We ran ωB97X-D3(BJ) on the reactant complex of the gas-phase insertion AlH(CH3)2 + SiH2 → Al(SiH3)(CH3)2 (singlet) and found that its length of the Al–H bond that is cleaved in the reaction is 1.58 angstrom, its Al-H MBO (bond broken on reaction) is 0.96, its r(Al–Si) for the bond made in the reaction is 2.53 angstrom, its Mayer bond order of the new Al–Si bond made by the reaction is 0.44, its r(Si–H) for the bond made in the reaction is 3.49 angstrom and its Mayer bond order of the new Si–H bond made by the reaction is 0.00.

We ran ωB97X-D3(BJ) on the vapor-phase ligand metathesis of Al(C2H5)3 with BH3 giving AlH(C2H5)2 and BH2CH2CH3 and found that its d(Al–H) of the new bond in the first product is 1.60 angstrom, its Mayer bond index for the Al-H bond formed in the first product is 0.95, its q_Hirshfeld(Al) in product 1 is 0.54 e, its r(B–C) for the bond formed in the second product is 1.56 angstrom, its MBO(B–C) for the new bond in the second product is 1.10 and its Hirshfeld charge of the boron atom in the second product is 0.17 e.

We ran ωB97X-D3(BJ) on the reactant complex for gas-phase abstraction from AlH(CH3)2 by atomic oxygen to give Al(CH3)2 and OH (total spin 1) and found that its length of the Al–H bond that is cleaved in the reaction is 1.59 angstrom, its Al-H MBO (bond broken on reaction) is 0.94, its r(O–H) for the bond made in the reaction is 2.80 angstrom and its Mayer bond order of the new O–H bond made by the reaction is 0.00.

We ran PBE0-D3(BJ) on gaseous AlH2(hfac) (hfac: hexafluoroacetylacetonate) and found that its d(Al-H), central atom to ligand is 1.576 angstrom, its d(Al-O), central atom to ligand is 1.863 angstrom, its q_IAO(Al) of the central atom is 0.94 e and its atoms-in-molecules (AIM) charge of the central Al is 2.37 e.

We ran ωB97X-D3(BJ) on gaseous AlH2(NEtMe)⁻ (doublet, anion of: (ethylmethylamido)dihydridoaluminium) (remark: the ion is at best metastable) and found that its Al–H distance (center to ligand) is 1.635 angstrom, its d(Al–N) is 1.856 angstrom, its angle subtended at Al by two H atoms is 115 deg and its H–Al–N valence angle is 108 deg.

We ran ωB97X-D3(BJ) on gaseous AlH(AsH3)⁺ (doublet, cation of: (arsine)hydridoaluminium) and found that its Al–H distance (center to ligand) is 1.578 angstrom, its d(Al–As) is 2.569 angstrom and its As–Al–H valence angle is 105 deg.

When gaseous AlH(NEt2)⁻ (singlet, anion of: (diethylamido)hydridoaluminium) is calculated with ωB97X-D3(BJ), the Al–H distance (center to ligand) is 1.706 angstrom, the d(Al–N) is 1.869 angstrom and the H–Al–N valence angle is 95 deg.

We ran ωB97X-D3(BJ) on gaseous AlH(NHtBu)⁻ (singlet, anion of: (tert-butylamido)hydridoaluminium) and found that its Al–H distance (center to ligand) is 1.705 angstrom, its d(Al–N) is 1.861 angstrom and its H–Al–N valence angle is 98 deg.

When gaseous AlH(OSiMe3)⁻ (singlet, anion of: hydrido(trimethylsiloxo)aluminium) is calculated with ωB97X-D3(BJ), the Al–H distance (center to ligand) is 1.731 angstrom, the d(Al–O) is 1.798 angstrom and the H–Al–O valence angle is 97 deg.

We ran ωB97X-D3(BJ) on the abstraction AlH(CH3)2(g) + NH2(g) → Al(CH3)2(g) + NH3(g) and found that its length of the reacting Al–H bond in the first reactant is 1.59 angstrom, its Mayer bond index for the Al-H bond that reacts in the first reactant is 0.94 and its Hirshfeld charge q_Al in reactant 1 is 0.55 e.

We ran ωB97X-D3(BJ) on gaseous AlH3(NCMe)⁻ (doublet, anion of: (acetonitrile)trihydridoaluminium) and found that its Al–H distance (center to ligand) is 1.634 angstrom, its d(Al–N) is 1.900 angstrom, its angle subtended at Al by two H atoms is 111 deg, its smallest ∠(H–Al–N) is 106 deg and its max. bond angle H-Al-N is 110 deg.

We ran ωB97X-D3(BJ) on gaseous AlH(CF3)⁺ (singlet, rearranged, cation of: hydrido(trifluoromethyl)aluminium) and found that its d(Al–H) is 1.542 angstrom and its d(Al–C) is 2.153 angstrom.